First-principles data

The point defect Ga_Zn (site 1 of 2) in ordered Cd₀.₇₅Zn₀.₂₅S (P3m1) (1 of 6 replaced) was studied in r2SCAN, where its unit cell dimension a equals 4.085 Å, its unit-cell parameter c equals 26.70 Å, its mean dopant–neighbour distance over the 4 closest atoms equals 2.474 Å and its ΔV_atom/V_atom equals 0.884 %.

A (100)-oriented surface of PtAu (Cmmm) (t_film = 6.9 Å) was studied in HSEsol, where its electronic DOS in a window of about ±0.2 eV centered on the Fermi energy equals 0.414 states/eV per atom.

Within LDA, the point defect Pt_Pd in Mg₅Pd (P31m) (1 of 12 replaced) is found to have an electronic DOS in a window of about ±0.4 eV centered on the Fermi energy of 0.386 states/eV per atom.

A neutral Cs vacancy in CsCuZrSe3 (Cmcm) (36-atom cell) was studied in HSE06, where its calculated largest gap near E_F equals 1.085 eV and its calculated HOMO-LUMO gap equals 0.000 eV.

Within r2SCAN+D3(BJ)-ATM+SOC, the point defect Cl_Se (site 4 of 4) in TaW₃S₄Se₄ (Cm) (1 of 8 replaced) (remark: doubtful: it includes the strain energy of another functional's geometry) is found to have an energy of substitution of -0.99 eV.

CaLi4P2 (C2/m) was studied in PET-OMat-S (machine-learned potential), where its average volume per atom equals 16.6 Å^3/atom.

The (110) surface of SrNiIn4 (Cmcm) (12.9 Å film) was studied in PBEsol, where its surface energy per unit area equals 0.88 J/m^2.

HfPd₁₄Al (P4/mmm) was studied in LDA, where its electronic DOS in a window of about ±0.4 eV centered on the Fermi energy equals 0.999 states/eV per atom.

Within HSE06, a (100)-oriented surface of tetragonal double perovskite Sr₂ZnWO₆ (t_film = 11.1 Å) is found to have a calculated direct band gap of 4.048 eV.

The point defect Sb_Ge (site 4 of 6) in ordered Ge₀.₇₅Si₀.₂₅ (P2₁/m) (1 of 24 replaced) was studied in HSE06, where its calculated largest gap near E_F equals 0.643 eV and its calculated HOMO-LUMO gap equals 0.000 eV.

Within PBEsol, the neutral point defect Mg_Cu (site 3 of 3) in Mg₄IrCu₃ (P4/mmm) (supercell of 32 atoms) is found to have an electronic DOS in a window of about ±0.4 eV centered on the Fermi energy of 0.377 states/eV per atom.

The point defect Sn_In in PdZnIn₄ (P4/mmm) (1 of 16 replaced) was studied in PBEsol, where its energy of substitution equals -0.02 eV.